Simulation summary

According to PBEsol, GaAlSc2N4 (space group R3m) has a formation energy per atom of -1.4 eV per atom.
At the PBEsol level, BeZn3STe3 (space group R3m) shows a formation energy per atom of -0.5 eV per atom.
According to vdW-DF3-opt2, Al2GaP3 (space group Pmn21) (remark: doubtful: it includes the strain energy of another functional's geometry) has a formation energy per atom of -0.6 eV per atom.
At the rMS-RPBEl level, Ni2Mg2Ca (space group I4/mmm) shows a formation energy per atom of 0.0 eV per atom.
According to r2SCAN, GaAl2EuSi (space group I4mm) has a formation energy per atom of -0.4 eV per atom.
According to LDA, WZr2Ge2Si4 (space group C222) has a formation energy per atom of -0.5 eV per atom.
At the LDA level, Pb2MgSe3 (space group P-3m1) shows a formation energy per atom of -0.7 eV per atom.
According to r2SCAN, ZnNaK2F6 (space group Fm-3m) has a formation energy per atom of -2.6 eV per atom.
According to r²SCAN+SOC, AuLa2Si (space group Amm2) has a formation energy per atom of -0.8 eV per atom.
At the SOGGA level, Sr2AuSb (space group Fm-3m) shows a formation energy per atom of -0.9 eV per atom.
At the PBEsol level, Pd4CuGaP (space group P4/mmm) shows a formation energy per atom of -0.5 eV per atom.
At the r2SCAN level, Cu2BaP4 (space group I4/mmm) shows a formation energy per atom of -0.5 eV per atom.
At the PBEsol+D3(BJ) level, Cd5ZnS4Te2 (space group P1) (remark: doubtful: it includes the strain energy of another functional's geometry) shows a formation energy per atom of -0.5 eV per atom.
At the SevenNet-l3i5 (machine-learned potential) level, Pb3SrO4 (space group Pm-3m) shows a formation energy per atom of -1.4 eV per atom.
According to LDA, Tl2CaBr4 (space group C2/m) (remark: doubtful: it includes the strain energy of another functional's geometry) has a formation energy per atom of -1.5 eV per atom.
At the HSE06 level, Cd4Ca4SiGe3 (space group I4mm) shows a formation energy per atom of -0.4 eV per atom.
At the r²SCAN+D3(BJ) level, HfTiZrS6 (space group Cm) shows a formation energy per atom of -1.8 eV per atom.
At the PBEsol level, Ga5P4Sb (space group R3m) shows a formation energy per atom of -0.3 eV per atom.
According to rVV10, Pt2TeSSe2 (space group C2/m) has a formation energy per atom of -0.3 eV per atom.
According to HSE06, GaLaAsF (space group P4/nmm) has a formation energy per atom of -1.8 eV per atom.
At the r²SCAN+D3(BJ)-ATM level, Y3Sc4N7 (space group Immm) (remark: doubtful: it includes the strain energy of another functional's geometry) shows a formation energy per atom of -2.1 eV per atom.
According to PBEsol, BaPb2O3 (space group C2/c) has a formation energy per atom of -1.6 eV per atom.
At the MACE-MPA-0 (machine-learned potential) level, Y3C2 (space group P-3m1) shows a formation energy per atom of -0.3 eV per atom.
According to PET-OMAD-S (machine-learned potential), LiCsTe (space group P-6m2) has a formation energy per atom of -1.0 eV per atom.